{"formula": "TaNb3W3Mo", "sg": "R3m", "case": "Hf substituting for Ta, 1 in 4", "xc": "r2SCAN+SOC", "energy of substitution [eV]": 0.58}
{"formula": "Ge₆SSe₄Te", "sg": "P3m1", "case": "neutral S on the Se site (site 4 of 4), relative to the pure elements, supercell of 36 atoms", "xc": "optB86b-vdW", "remark": "doubtful: it includes the strain energy of another functional's geometry", "energy of formation [eV]": -0.19}
{"formula": "(100) TiSiSb surface", "sg": "P4/nmm", "case": "9.0 Å thick film", "xc": "PET-OMAD-S (machine-learned potential)", "surface energy γ [J/m2]": 1.53}
{"formula": "Li3BaNb4O12", "sg": "Im-3", "xc": "HSE06", "DOS within ~0.4 eV of EF [states/eV per atom]": 0.124}
{"formula": "(001) ScTaGa surface", "sg": "P4/nmm", "case": "14.9 Å thick film", "xc": "PBEsol", "surface energy γ [J/m2]": 1.03}
{"formula": "MnFeSi", "sg": "P3m1", "xc": "LDA", "remark": "not the ground state; doubtful: the moment doesn't fit the electron count, so bands are partly filled on this k-mesh", "calculated energy separation between the highest filled and lowest empty states [eV]": 0.000}
{"formula": "(100) Zr₆PtPd surface", "sg": "I4/mmm", "case": "7.0 Å thick film", "xc": "r2SCAN", "E_vac − EF [eV]": 3.85}
{"formula": "GaAl₂As₃", "sg": "P6₃mc", "xc": "PBEsol", "calculated width of the largest electronic gap close to EF [eV]": 1.004, "calculated energy separation between the highest filled and lowest empty states [eV]": 1.004}
{"formula": "CsNaPtAs₂", "sg": "C2/c", "case": "neutral Na vacancy defect, 30 atoms per supercell", "xc": "r2SCAN", "average outward displacement of the defect's nearest neighbors [angstrom]": 0.009, "maximum host-atom displacement [angstrom]": 0.250}
{"formula": "In₂Al₅P₃As₄", "sg": "R3m", "xc": "r2SCAN", "a-axis lattice constant [angstrom]": 4.040, "c-axis lattice parameter [angstrom]": 69.32}
{"formula": "(010) Pb₄SnSe₂Te₃ surface", "sg": "C2/m", "case": "6.7 Å thick film", "xc": "PBEsol", "E_vac − EF [eV]": 4.21}
{"formula": "WMo₈Pt₃", "sg": "P2/m", "case": "neutral Pt on the Mo site (site 4 of 5), 24 atoms per supercell", "xc": "v2-sregTM", "DOS within ~0.4 eV of EF [states/eV per atom]": 0.808}
{"formula": "CuO", "sg": "P42/mmc", "case": "Ge substituting for O, 1 in 16", "xc": "PBEsol", "energy of substitution [eV]": 2.63}
{"formula": "Ga3P2As", "sg": "Cc", "case": "(010) surface, 11.7 Å film", "xc": "r2SCAN", "surface energy γ [J/m2]": 0.82}
{"formula": "(010) LaCrS₃ surface", "sg": "Pnma", "case": "3.8 Å thick film", "xc": "HSEsol", "electron affinity (EA) [eV]": 4.82}
{"formula": "CoRh7Al8", "sg": "Fd-3m", "case": "far pair", "xc": "LDA", "DOS within ~0.4 eV of EF [states/eV per atom]": 0.369}
{"formula": "ScHfMn₄", "sg": "F4̄3m", "case": "vanadium atom occupying a Mn lattice site, 1 in every 16 substituted", "xc": "PBEsol", "DOS within ~0.4 eV of EF [states/eV per atom]": 1.165, "total spin magnetic moment of the cell [μ_B]": 4.976, "largest local spin magnetic moment μ_spin [μ_B]": 0.524}
{"formula": "(100) SrTcO₃ surface", "sg": "C2/m", "case": "6.1 Å thick film", "xc": "HSE06", "calculated min. direct gap [eV]": 1.899}
{"formula": "Rh3Pt", "sg": "Pm-3m", "case": "Ag substituting for Rh, 1 in 24", "xc": "r2SCAN", "DOS within ~0.4 eV of EF [states/eV per atom]": 1.454}
{"formula": "(112̄0) LiLuTe₂ surface", "sg": "P3̄m1", "case": "8.4 Å thick film", "xc": "LDA", "IP [eV]": 5.52}
{"formula": "barium azide", "sg": "P2₁/m", "case": "Sr atom occupying a Ba lattice site, 1 in every 4 substituted", "xc": "HSE06", "calculated width of the largest electronic gap close to EF [eV]": 5.100, "calculated energy separation between the highest filled and lowest empty states [eV]": 5.100}
{"formula": "RbCrVCl₆", "case": "(11-20) film, thickness t ≈ 9 Å", "xc": "HSE06", "IP [eV]": 5.63}
{"formula": "A15 V₃Ge", "case": "Nb atom occupying a Ge lattice site, 1 in every 8 substituted", "xc": "PBEsol", "energy of substitution [eV]": 1.65}
{"formula": "Ba2NiGe", "sg": "R3m", "case": "(11-20) surface, 4.3 Å film", "xc": "WC", "DOS within ~0.2 eV of EF [states/eV per atom]": 1.050}